DFT results

N-on-O substitutional defect near the amorphous Al₂O₃/amorphous InGa₃Zn₂O₈ heterointerface, at a depth of 1.8 Å in amorphous Al₂O₃ from interface 1, with 2 Al and 1 Ga nearest neighbors by hybrid DFT (HSE06) (remark: one site in one model; includes a wider rearrangement of the stack; this method missed its lab check) => thermodynamic charge-state transition energy (+2/+1) measured from the valence band top of amorphous InGa₃Zn₂O₈ 1.83 eV, CTL (+2/+1) depth below the a-InGa₃Zn₂O₈ CBM 1.03 eV, thermodynamic charge-state transition energy (+2/+1) measured from the valence band top of amorphous Al₂O₃ 1.54 eV, CTL (+2/+1) depth below the a-Al₂O₃ CBM 3.90 eV
C-on-O substitutional defect near the amorphous HfO₂/amorphous InGa₃Zn₂O₈ heterointerface, 6.8 Å deep in a-InGa₃Zn₂O₈, measured from interface 2 by hybrid DFT (HSE06) (remark: one site in one model; one charge is only metastable; includes a wider rearrangement of the stack; this method missed its lab check) => thermodynamic charge-state transition energy (+2/+1) measured from the valence band top of amorphous InGa₃Zn₂O₈ 3.96 eV